With PET-OMat-S (machine-learned potential), we obtain for Co₂FeGe (Pm-3m) a VRH shear modulus G of 67.06 GPa, an isotropic Young's modulus in the Voigt–Reuss–Hill (VRH) scheme of 177.0 GPa, an elastic stiffness coefficient c11 of 221.4 GPa, an elastic stiffness coefficient c12 of 134.9 GPa, an elastic stiffness coefficient c44 of 90.00 GPa and a frequency of the highest optical mode at Γ in the computed cell of 276.3 cm⁻¹.
Calculations on Ta substituting for Sn in fluorite-type PtSn2 (Fm-3m) (1 in 16) with r2SCAN yield a density of states N(E) averaged over approximately EF ± 0.4 eV of 0.352 states/eV per atom.
With LDA, we obtain for HfZr6N7 (I4/mmm) a density of states N(E) averaged over approximately EF ± 0.4 eV of 0.324 states/eV per atom.
Calculations on Cs₂HfBr₂Cl₃I (Fmm2) with r2SCAN yield a hole effective mass (harmonic mean over directions) of 0.873 m_0, a VRH shear modulus G of 6.04 GPa, an isotropic Young's modulus in the Voigt–Reuss–Hill (VRH) scheme of 15.25 GPa, an E_mix (ref. Cs₂HfBr₅I and Cs₂HfCl₅I, both I4mm) of 2.215 meV/atom, a Voigt-Reuss-Hill Poisson ratio ν_VRH of 0.263 and a polycrystalline P-wave velocity of 2.105 km/s.
With PET-MAD-S 1.6 (machine-learned potential), we obtain for a nanosheet of Hf₄S₄TeSe₃ an enthalpy of mixing from the two-dimensional end members HfSTe and HfSSe of the same structure type of 0.297 meV/atom.
Calculations on Sb_P (9-fold site) in MgCo₆P₄ (P-6m2) (1 of 12 replaced) with r2SCAN+SOC (remark: doubtful: it includes the strain energy of another functional's geometry) yield an energy of substitution of 3.28 eV.
With r2SCAN, we obtain for Sn₂PbP₂Se₆ (P-3) a ΔHf of -0.26 eV/atom.
With r2SCAN, we obtain for a neutral N vacancy (site 2 of 3) in In2NAs (P1) (24-atom cell, from the pure elements) an energy of formation of 1.37 eV.
With PET-MAD-S 1.6 (machine-learned potential), we obtain for a (10-10)-oriented surface of ScTiIr (P-62m) (d_slab = 15.0 Å) a surface formation energy of 2.16 J m⁻².
Calculations on a nanosheet of PtS₂Cl₂ (C2/m) (1 layer thick) with rVV10 yield a calculated VBM–CBM gap of 0.74 eV.
With PET-MAD-S 1.6 (machine-learned potential), we obtain for neutral Va_Pd (site 2 of 2) in Mg₄Pd₃Au (R-3m) (relative to the pure elements, supercell of 32 atoms) an energy of formation of 1.33 eV.
With PBEsol, we obtain for HfIr2Zn (Fm-3m) a density of states N(E) averaged over approximately EF ± 0.2 eV of 0.110 states/eV per atom.